Relaxed structures from a DFT study of CdS (P63mc); wurtzite structure, in tension along [10-10]

They can include metastable forms, forms that only their symmetry keeps from distorting, and reference structures, such as a clean host or a free molecule. Many lattices were held, and may come from another functional.

The crystal (CdS), relaxed in r2SCAN with its tensile strain held at 1% and its other strains free:
{"group": "Cmc2_1", "cell": {"a": 4.142, "b": 7.281, "c": 6.746}, "sites": [["Cd", "4a", 0, 0.3332, 0.0005], ["S", "4a", 0, 0.3357, 0.6225]]}

The crystal (CdS), relaxed in r2SCAN with its tensile strain held at 2.5% and its other strains free:
{"group": "Cmc2_1", "cell": {"a": 4.114, "b": 7.389, "c": 6.718}, "sites": [["Cd", "4a", 0, 0.1667, 0.5015], ["S", "4a", 0, 0.1614, 0.1215]]}

The crystal (CdS), relaxed in r2SCAN with its tensile strain held at 5% and its other strains free:
{"group": "Cmc2_1", "cell": {"a": 4.071, "b": 7.569, "c": 6.665}, "sites": [["Cd", "4a", 0, 0.1662, 0.5032], ["S", "4a", 0, 0.1574, 0.1198]]}

The crystal (CdS), relaxed in r2SCAN with its tensile strain held at 7.5% and its other strains free:
{"group": "Cmc2_1", "cell": {"a": 4.033, "b": 7.749, "c": 6.605}, "sites": [["Cd", "4a", 0, 0.334, 0.0051], ["S", "4a", 0, 0.3462, 0.6179]]}

The crystal (CdS), relaxed in r2SCAN with its tensile strain held at 10% and its other strains free:
{"group": "Cmc2_1", "cell": {"a": 4.001, "b": 7.929, "c": 6.535}, "sites": [["Cd", "4a", 0, 0.3338, 0.0071], ["S", "4a", 0, 0.3493, 0.6159]]}

The crystal (CdS), relaxed in r2SCAN with its tensile strain held at 12.5% and its other strains free:
{"group": "Cmc2_1", "cell": {"a": 3.973, "b": 8.11, "c": 6.463}, "sites": [["Cd", "4a", 0, 0.1657, 0.5092], ["S", "4a", 0, 0.1489, 0.1138]]}

The crystal (CdS), relaxed in r2SCAN with its tensile strain held at 15% and its other strains free:
{"group": "Cmc2_1", "cell": {"a": 3.952, "b": 8.29, "c": 6.382}, "sites": [["Cd", "4a", 0, 0.3332, 0.0115], ["S", "4a", 0, 0.3537, 0.6115]]}

The crystal (CdS), relaxed in r2SCAN with its tensile strain held at 17.5% and its other strains free:
{"group": "Cmc2_1", "cell": {"a": 3.942, "b": 8.47, "c": 6.282}, "sites": [["Cd", "4a", 0, 0.3319, 0.0144], ["S", "4a", 0, 0.3554, 0.6086]]}

The crystal (CdS), relaxed in r2SCAN with its tensile strain held at 20% and its other strains free:
{"group": "Cmc2_1", "cell": {"a": 3.939, "b": 8.65, "c": 6.167}, "sites": [["Cd", "4a", 0, 0.3303, 0.0178], ["S", "4a", 0, 0.3565, 0.6052]]}

The crystal (CdS), relaxed in r2SCAN with its tensile strain held at 22.5% and its other strains free:
{"group": "Cmcm", "cell": {"a": 4.106, "b": 8.831, "c": 5.415}, "sites": [["Cd", "4c", 0, 0.3364, 0.75], ["S", "4c", 0, 0.3518, 0.25]]}

The crystal (CdS), relaxed in r2SCAN with its tensile strain held at 20.62% and its other strains free:
{"group": "Cmc2_1", "cell": {"a": 3.946, "b": 8.695, "c": 6.124}, "sites": [["Cd", "4a", 0, 0.1699, 0.5192], ["S", "4a", 0, 0.1439, 0.1038]]}

The crystal (CdS), relaxed in r2SCAN with its tensile strain held at 20.93% and its other strains free:
{"group": "Cmc2_1", "cell": {"a": 3.951, "b": 8.717, "c": 6.092}, "sites": [["Cd", "4a", 0, 0.3298, 0.0204], ["S", "4a", 0, 0.3562, 0.6026]]}

The crystal (CdS), relaxed in r2SCAN with its tensile strain held at 20.31% and its other strains free:
{"group": "Cmc2_1", "cell": {"a": 3.945, "b": 8.673, "c": 6.141}, "sites": [["Cd", "4a", 0, 0.3304, 0.0187], ["S", "4a", 0, 0.3561, 0.6043]]}

The crystal (CdS), relaxed in r2SCAN with its tensile strain held at 20.31% and its other strains free:
{"group": "Cmc2_1", "cell": {"a": 3.952, "b": 8.673, "c": 6.098}, "sites": [["Cd", "4a", 0, 0.3315, 0.0207], ["S", "4a", 0, 0.3556, 0.6023]]}

The crystal (CdS), relaxed in r2SCAN with its tensile strain held at 19.41% and its other strains free:
{"group": "Cmc2_1", "cell": {"a": 3.946, "b": 8.608, "c": 6.174}, "sites": [["Cd", "4a", 0, 0.1694, 0.5178], ["S", "4a", 0, 0.1441, 0.1052]]}

The crystal (CdS), relaxed in PBEsol with its tensile strain held at 1% and its other strains free:
{"group": "Cmc2_1", "cell": {"a": 4.105, "b": 7.215, "c": 6.694}, "sites": [["Cd", "4a", 0, 0.1668, 0.5003], ["S", "4a", 0, 0.1643, 0.1227]]}

The crystal (CdS), relaxed in PBEsol with its tensile strain held at 2.5% and its other strains free:
{"group": "Cmc2_1", "cell": {"a": 4.077, "b": 7.322, "c": 6.667}, "sites": [["Cd", "4a", 0, 0.1667, 0.5013], ["S", "4a", 0, 0.1614, 0.1217]]}

The crystal (CdS), relaxed in PBEsol with its tensile strain held at 5% and its other strains free:
{"group": "Cmc2_1", "cell": {"a": 4.035, "b": 7.501, "c": 6.614}, "sites": [["Cd", "4a", 0, 0.1667, 0.503], ["S", "4a", 0, 0.1571, 0.12]]}

The crystal (CdS), relaxed in PBEsol with its tensile strain held at 7.5% and its other strains free:
{"group": "Cmc2_1", "cell": {"a": 3.994, "b": 7.679, "c": 6.559}, "sites": [["Cd", "4a", 0, 0.3336, 0.0047], ["S", "4a", 0, 0.3467, 0.6183]]}

The crystal (CdS), relaxed in PBEsol with its tensile strain held at 10% and its other strains free:
{"group": "Cmc2_1", "cell": {"a": 3.961, "b": 7.858, "c": 6.493}, "sites": [["Cd", "4a", 0, 0.3337, 0.0066], ["S", "4a", 0, 0.3496, 0.6164]]}

The crystal (CdS), relaxed in PBEsol with its tensile strain held at 12.5% and its other strains free:
{"group": "Cmc2_1", "cell": {"a": 3.932, "b": 8.037, "c": 6.426}, "sites": [["Cd", "4a", 0, 0.1667, 0.5085], ["S", "4a", 0, 0.1476, 0.1145]]}

The crystal (CdS), relaxed in PBEsol with its tensile strain held at 15% and its other strains free:
{"group": "Cmc2_1", "cell": {"a": 3.91, "b": 8.215, "c": 6.347}, "sites": [["Cd", "4a", 0, 0.1676, 0.5107], ["S", "4a", 0, 0.1454, 0.1123]]}

The crystal (CdS), relaxed in PBEsol with its tensile strain held at 17.5% and its other strains free:
{"group": "Cmc2_1", "cell": {"a": 3.896, "b": 8.394, "c": 6.259}, "sites": [["Cd", "4a", 0, 0.1691, 0.5131], ["S", "4a", 0, 0.1433, 0.1099]]}

The crystal (CdS), relaxed in PBEsol with its tensile strain held at 20% and its other strains free:
{"group": "Cmc2_1", "cell": {"a": 3.894, "b": 8.572, "c": 6.151}, "sites": [["Cd", "4a", 0, 0.171, 0.516], ["S", "4a", 0, 0.1423, 0.107]]}

The crystal (CdS), relaxed in PBEsol with its tensile strain held at 22.5% and its other strains free:
{"group": "Cmc2_1", "cell": {"a": 4.065, "b": 8.751, "c": 5.367}, "sites": [["Cd", "4a", 0, 0.3355, 0.0613], ["S", "4a", 0, 0.3529, 0.5617]]}

The crystal (CdS), relaxed in PBEsol with its tensile strain held at 21.25% and its other strains free:
{"group": "Cmc2_1", "cell": {"a": 3.902, "b": 8.662, "c": 6.075}, "sites": [["Cd", "4a", 0, 0.1723, 0.5184], ["S", "4a", 0, 0.142, 0.1046]]}

The crystal (CdS), relaxed in PBEsol with its tensile strain held at 20.62% and its other strains free:
{"group": "Cmc2_1", "cell": {"a": 3.9, "b": 8.617, "c": 6.108}, "sites": [["Cd", "4a", 0, 0.1719, 0.5175], ["S", "4a", 0, 0.1418, 0.1055]]}

The crystal (CdS), relaxed in PBEsol with its tensile strain held at 20.93% and its other strains free:
{"group": "Cmc2_1", "cell": {"a": 3.905, "b": 8.639, "c": 6.071}, "sites": [["Cd", "4a", 0, 0.1717, 0.5188], ["S", "4a", 0, 0.1423, 0.1042]]}

The crystal (CdS), relaxed in PBEsol with its tensile strain held at 20.62% and its other strains free:
{"group": "Cmc2_1", "cell": {"a": 3.908, "b": 8.617, "c": 6.064}, "sites": [["Cd", "4a", 0, 0.1711, 0.5195], ["S", "4a", 0, 0.1421, 0.1035]]}

The crystal (CdS), relaxed in RPBE with its tensile strain held at 1% and its other strains free:
{"group": "Cmc2_1", "cell": {"a": 4.236, "b": 7.442, "c": 6.905}, "sites": [["Cd", "4a", 0, 0.333, 0.0003], ["S", "4a", 0, 0.3355, 0.6227]]}

The crystal (CdS), relaxed in RPBE with its tensile strain held at 2.5% and its other strains free:
{"group": "Cmc2_1", "cell": {"a": 4.21, "b": 7.553, "c": 6.88}, "sites": [["Cd", "4a", 0, 0.333, 0.0011], ["S", "4a", 0, 0.3381, 0.6219]]}

The crystal (CdS), relaxed in RPBE with its tensile strain held at 5% and its other strains free:
{"group": "Cmc2_1", "cell": {"a": 4.172, "b": 7.737, "c": 6.834}, "sites": [["Cd", "4a", 0, 0.333, 0.0024], ["S", "4a", 0, 0.3419, 0.6206]]}

The crystal (CdS), relaxed in RPBE with its tensile strain held at 7.5% and its other strains free:
{"group": "Cmc2_1", "cell": {"a": 4.137, "b": 7.921, "c": 6.783}, "sites": [["Cd", "4a", 0, 0.1676, 0.5037], ["S", "4a", 0, 0.1548, 0.1193]]}

The crystal (CdS), relaxed in RPBE with its tensile strain held at 10% and its other strains free:
{"group": "Cmc2_1", "cell": {"a": 4.108, "b": 8.106, "c": 6.728}, "sites": [["Cd", "4a", 0, 0.169, 0.5048], ["S", "4a", 0, 0.1518, 0.1182]]}

The crystal (CdS), relaxed in RPBE with its tensile strain held at 12.5% and its other strains free:
{"group": "Cmc2_1", "cell": {"a": 4.086, "b": 8.29, "c": 6.675}, "sites": [["Cd", "4a", 0, 0.3291, 0.0057], ["S", "4a", 0, 0.3505, 0.6173]]}

The crystal (CdS), relaxed in RPBE with its tensile strain held at 15% and its other strains free:
{"group": "Cmc2_1", "cell": {"a": 4.075, "b": 8.474, "c": 6.633}, "sites": [["Cd", "4a", 0, 0.3234, 0.0057], ["S", "4a", 0, 0.3528, 0.6173]]}

The crystal (CdS), relaxed in RPBE with its tensile strain held at 17.5% and its other strains free:
{"group": "Cmc2_1", "cell": {"a": 4.091, "b": 8.658, "c": 6.657}, "sites": [["Cd", "4a", 0, 0.3061, 0.0014], ["S", "4a", 0, 0.355, 0.6216]]}

The crystal (CdS), relaxed in RPBE with its tensile strain held at 16.88% and its other strains free:
{"group": "Cmc2_1", "cell": {"a": 4.078, "b": 8.612, "c": 6.626}, "sites": [["Cd", "4a", 0, 0.185, 0.5042], ["S", "4a", 0, 0.1456, 0.1188]]}

The crystal (CdS), relaxed in RPBE with its tensile strain held at 15.73% and its other strains free:
{"group": "Cmc2_1", "cell": {"a": 4.075, "b": 8.528, "c": 6.629}, "sites": [["Cd", "4a", 0, 0.1794, 0.5053], ["S", "4a", 0, 0.1465, 0.1177]]}

The crystal (CdS), relaxed in RPBE with its tensile strain held at 16.25% and its other strains free:
{"group": "Cmc2_1", "cell": {"a": 4.076, "b": 8.566, "c": 6.627}, "sites": [["Cd", "4a", 0, 0.1817, 0.5048], ["S", "4a", 0, 0.1461, 0.1182]]}
